Computed values

When W_Al in Al8SbAs7 [F-43m] (ordered alloy, 16e site, 3 As + 1 Sb neighbours at a mean 2.49 Å) is calculated with DD-RSH-CAM, the zero phonon line (hole capture at charge 0) is 1.18 eV, the relaxation energy (hole capture at charge 0) is 0.21 eV, the mean phonon energy (hole capture at charge 0) is 28 meV, the lower bound on the Huang Rhys factor (hole capture at charge 0) is 7.6, the classical barrier to nonradiative capture (hole capture at charge 0) is 1.13 eV and the emission peak if radiative (hole capture at charge 0) is 0.97 eV.
We ran HSE06 on Ni_i in rhombohedral barium metatitanate (remark: a lower state may be missing; this method missed its lab check on levels) and found that its zero phonon line (hole capture at charge +1) is 2.82 eV, its relaxation energy (hole capture at charge +1) is 1.50 eV, its mean phonon energy (hole capture at charge +1) is 62 meV, its lower bound on the Huang Rhys factor (hole capture at charge +1) is 24.1, its classical barrier to nonradiative capture (hole capture at charge +1) is 0.29 eV and its emission peak if radiative (hole capture at charge +1) is 1.31 eV.
When Ir_Zn in ZnMgO2 [Pmc21] (chemically ordered alloy) is calculated with DD-RSH-CAM, the zero phonon line (electron capture at charge +2) is 2.98 eV, the relaxation energy (electron capture at charge +2) is 1.35 eV, the mean phonon energy (electron capture at charge +2) is 83 meV, the lower bound on the Huang Rhys factor (electron capture at charge +2) is 16.3, the classical barrier to nonradiative capture (electron capture at charge +2) is 0.49 eV and the emission peak if radiative (electron capture at charge +2) is 1.63 eV.
We ran DD-RSH-CAM on Ir on Be's site in wurtzite BeO [P63mc] and found that its zero phonon line (electron capture at charge +1) is 6.49 eV, its relaxation energy (electron capture at charge +1) is 2.27 eV, its mean phonon energy (electron capture at charge +1) is 78 meV, its lower bound on the Huang Rhys factor (electron capture at charge +1) is 29.2, its classical barrier to nonradiative capture (electron capture at charge +1) is 1.96 eV and its emission peak if radiative (electron capture at charge +1) is 4.22 eV.
When Fe_Zn in Zn7MgSe8 [F-43m] (ordered alloy, 24g site, 4 Se neighbours at a mean 2.46 Å) is calculated with DD-RSH-CAM (remark: this method missed its lab check on levels), the zero phonon line (electron capture at charge +1) is 2.55 eV, the relaxation energy (electron capture at charge +1) is 0.31 eV, the mean phonon energy (electron capture at charge +1) is 28 meV, the lower bound on the Huang Rhys factor (electron capture at charge +1) is 11.2, the classical barrier to nonradiative capture (electron capture at charge +1) is 3.97 eV and the emission peak if radiative (electron capture at charge +1) is 2.24 eV.
When Ag on Y's site in rhombohedral YOF [R-3m] is calculated with DD-RSH-CAM, the zero phonon line (electron capture at charge -1) is 5.00 eV, the relaxation energy (electron capture at charge -1) is 1.43 eV, the mean phonon energy (electron capture at charge -1) is 58 meV, the lower bound on the Huang Rhys factor (electron capture at charge -1) is 24.5, the classical barrier to nonradiative capture (electron capture at charge -1) is 2.24 eV and the emission peak if radiative (electron capture at charge -1) is 3.57 eV.
We ran DD-RSH-CAM on Ba_Mo in 2H-molybdenum(IV) selenide and found that its zero phonon line (hole capture at charge -2) is 0.90 eV, its relaxation energy (hole capture at charge -2) is 0.02 eV, its emission peak if radiative (hole capture at charge -2) is 0.87 eV and its emission width at 300 K (hole capture at charge -2) is 0.08 eV.
We ran DD-RSH-CAM on W_Zn in zinc-blende ZnS [F-43m] and found that its zero phonon line (electron capture at charge +2) is 2.25 eV, its relaxation energy (electron capture at charge +2) is 0.47 eV, its mean phonon energy (electron capture at charge +2) is 35 meV, its lower bound on the Huang Rhys factor (electron capture at charge +2) is 13.3, its classical barrier to nonradiative capture (electron capture at charge +2) is 1.70 eV and its emission peak if radiative (electron capture at charge +2) is 1.78 eV.
When Sn_S in Zn4SeS3 [P-43m] (chemically ordered alloy) is calculated with r2SCAN with HSE06 band edges, the zero phonon line (electron capture at charge +1) is 1.77 eV, the relaxation energy (electron capture at charge +1) is 0.46 eV, the mean phonon energy (electron capture at charge +1) is 21 meV, the lower bound on the Huang Rhys factor (electron capture at charge +1) is 22.0, the classical barrier to nonradiative capture (electron capture at charge +1) is 0.93 eV and the emission width at 300 K (electron capture at charge +1) is 0.37 eV.
When Cr_i in α-dibismuth triselenide is calculated with r2SCAN+rVV10 with HSE06 band edges (remark: a lower state may be missing; this method missed its lab check on levels), the zero phonon line (electron capture at charge +3) is 0.42 eV, the relaxation energy (electron capture at charge +3) is 0.20 eV and the classical barrier to nonradiative capture (electron capture at charge +3) is 0.07 eV.
We ran HSE06 on Mo_i in ZB indium monoarsenide (remark: a lower state may be missing; a charge may not be stable; this method missed its lab check on levels) and found that its zero phonon line (hole capture at charge +1) is 0.23 eV.
We ran r2SCAN+rVV10 with HSE06 band edges on Hf_Ge in Ge4SeS3 [P-1] (ordered alloy, Wyckoff position 2i, coordinated by 3 S at an average distance of 2.44 Å) and found that its zero phonon line (hole capture at charge +1) is 0.83 eV, its relaxation energy (hole capture at charge +1) is 0.20 eV, its mean phonon energy (hole capture at charge +1) is 29 meV, its lower bound on the Huang Rhys factor (hole capture at charge +1) is 7.1, its classical barrier to nonradiative capture (hole capture at charge +1) is 0.47 eV and its emission width at 300 K (hole capture at charge +1) is 0.25 eV.
We ran r2SCAN with HSE06 band edges on Ti_Al in Al3InP4 [P-43m] (chemically ordered alloy) (remark: this method missed its lab check on levels) and found that its zero phonon line (electron capture at charge +1) is 1.25 eV, its relaxation energy (electron capture at charge +1) is 0.17 eV, its mean phonon energy (electron capture at charge +1) is 43 meV, its lower bound on the Huang Rhys factor (electron capture at charge +1) is 3.9, its classical barrier to nonradiative capture (electron capture at charge +1) is 1.75 eV and its emission width at 300 K (electron capture at charge +1) is 0.24 eV.
We ran DD-RSH-CAM on Fe_Pb in Pb2ZrTiO6 (lead zirconate titanate 50/50) [R3m] (site 3a, first coordination shell 9 × O, average site–O distance 2.77 Å) (remark: a lower state may be missing; this method missed its lab check on levels) and found that its zero phonon line (electron capture at charge +1) is 2.43 eV, its relaxation energy (electron capture at charge +1) is 0.88 eV, its mean phonon energy (electron capture at charge +1) is 70 meV, its lower bound on the Huang Rhys factor (electron capture at charge +1) is 12.5, its classical barrier to nonradiative capture (electron capture at charge +1) is 0.68 eV and its emission peak if radiative (electron capture at charge +1) is 1.55 eV.
We ran HSE06 on P_Mg in ZnMgSe2 [P-4m2] (chemically ordered alloy) and found that its zero phonon line (hole capture at charge 0) is 1.80 eV, its relaxation energy (hole capture at charge 0) is 0.90 eV, its mean phonon energy (hole capture at charge 0) is 15 meV, its lower bound on the Huang Rhys factor (hole capture at charge 0) is 59.7, its classical barrier to nonradiative capture (hole capture at charge 0) is 0.23 eV and its emission peak if radiative (hole capture at charge 0) is 0.90 eV.
We ran r2SCAN with HSE06 band edges + a polaron self-interaction correction on K_Hf in HfSiO4 (hafnium(IV) silicate) [I41/amd] and found that its zero phonon line (electron capture at charge -2) is 5.30 eV, its relaxation energy (electron capture at charge -2) is 1.33 eV, its mean phonon energy (electron capture at charge -2) is 73 meV, its lower bound on the Huang Rhys factor (electron capture at charge -2) is 18.2, its classical barrier to nonradiative capture (electron capture at charge -2) is 2.97 eV and its emission width at 300 K (electron capture at charge -2) is 0.78 eV.
When Zr_Ga in AlGaSb2 [P-4m2] (chemically ordered alloy) is calculated with r2SCAN+rVV10 with HSE06 band edges (remark: this method missed its lab check on levels), the zero phonon line (hole capture at charge 0) is 0.66 eV, the relaxation energy (hole capture at charge 0) is 0.06 eV and the emission width at 300 K (hole capture at charge 0) is 0.14 eV.
When interstitial Mn in GaAl7N8 [Cm] (an ordered alloy) is calculated with DD-RSH-CAM (remark: a lower state may be missing; this method missed its lab check on levels), the zero phonon line (hole capture at charge +1) is 4.37 eV, the relaxation energy (hole capture at charge +1) is 0.76 eV, the mean phonon energy (hole capture at charge +1) is 90 meV, the lower bound on the Huang Rhys factor (hole capture at charge +1) is 8.4, the classical barrier to nonradiative capture (hole capture at charge +1) is 4.31 eV and the emission peak if radiative (hole capture at charge +1) is 3.62 eV.
When Sc_Si in Si2CN4 (silicon carbodiimide nitride) [Aea2] is calculated with HSE06 (remark: not checked against measurements), the zero phonon line (electron capture at charge 0) is 5.14 eV, the relaxation energy (electron capture at charge 0) is 0.57 eV, the mean phonon energy (electron capture at charge 0) is 85 meV, the lower bound on the Huang Rhys factor (electron capture at charge 0) is 6.7, the classical barrier to nonradiative capture (electron capture at charge 0) is 9.09 eV and the emission peak if radiative (electron capture at charge 0) is 4.57 eV.
When Ag_Hf in HfZrO4 (hafnium zirconate) [Cmmm] is calculated with r2SCAN with HSE06 band edges, the zero phonon line (electron capture at charge -2) is 2.66 eV, the relaxation energy (electron capture at charge -2) is 1.03 eV, the mean phonon energy (electron capture at charge -2) is 68 meV, the lower bound on the Huang Rhys factor (electron capture at charge -2) is 15.1, the classical barrier to nonradiative capture (electron capture at charge -2) is 0.65 eV and the emission width at 300 K (electron capture at charge -2) is 0.67 eV.
When Pt_Zn in zinc-blende ZnSe [F-43m] is calculated with HSE06, the zero phonon line (hole capture at charge -1) is 1.63 eV, the relaxation energy (hole capture at charge -1) is 0.26 eV, the mean phonon energy (hole capture at charge -1) is 20 meV, the lower bound on the Huang Rhys factor (hole capture at charge -1) is 13.1, the classical barrier to nonradiative capture (hole capture at charge -1) is 1.78 eV and the emission peak if radiative (hole capture at charge -1) is 1.36 eV.
When Cr on Al's site in GaAl3P4 [P-43m] (an ordered alloy) is calculated with r2SCAN with HSE06 band edges (remark: this method missed its lab check on levels), the zero phonon line (electron capture at charge +1) is 1.54 eV, the relaxation energy (electron capture at charge +1) is 0.25 eV, the mean phonon energy (electron capture at charge +1) is 37 meV, the lower bound on the Huang Rhys factor (electron capture at charge +1) is 6.7, the classical barrier to nonradiative capture (electron capture at charge +1) is 1.65 eV and the emission width at 300 K (electron capture at charge +1) is 0.29 eV.
When Au_i in C-type lanthanum sesquioxide is calculated with r2SCAN with HSE06 band edges (remark: a lower state may be missing; the carriers may be the host's own), the zero phonon line (electron capture at charge +3) is 3.47 eV, the relaxation energy (electron capture at charge +3) is 1.48 eV, the mean phonon energy (electron capture at charge +3) is 58 meV, the lower bound on the Huang Rhys factor (electron capture at charge +3) is 25.6, the classical barrier to nonradiative capture (electron capture at charge +3) is 0.67 eV and the emission width at 300 K (electron capture at charge +3) is 0.77 eV.
We ran HSE06 on Li on Ge's site in rutile GeO2 [P42/mnm] and found that its zero phonon line (electron capture at charge -2) is 2.35 eV, its relaxation energy (electron capture at charge -2) is 1.43 eV, its mean phonon energy (electron capture at charge -2) is 62 meV, its lower bound on the Huang Rhys factor (electron capture at charge -2) is 23.2, its classical barrier to nonradiative capture (electron capture at charge -2) is 0.15 eV and its emission peak if radiative (electron capture at charge -2) is 0.92 eV.
When Ru_Zr in zircon-type ZrSiO4 is calculated with r2SCAN with HSE06 band edges, the zero phonon line (electron capture at charge 0) is 3.52 eV, the relaxation energy (electron capture at charge 0) is 1.18 eV, the mean phonon energy (electron capture at charge 0) is 86 meV, the lower bound on the Huang Rhys factor (electron capture at charge 0) is 13.7, the classical barrier to nonradiative capture (electron capture at charge 0) is 1.17 eV and the emission width at 300 K (electron capture at charge 0) is 0.78 eV.
When Bi_In in AlInP2 [P-4m2] is calculated with DD-RSH-CAM, the zero phonon line (electron capture at charge +1) is 1.30 eV, the relaxation energy (electron capture at charge +1) is 0.18 eV, the mean phonon energy (electron capture at charge +1) is 40 meV, the lower bound on the Huang Rhys factor (electron capture at charge +1) is 4.6, the classical barrier to nonradiative capture (electron capture at charge +1) is 1.72 eV and the emission peak if radiative (electron capture at charge +1) is 1.12 eV.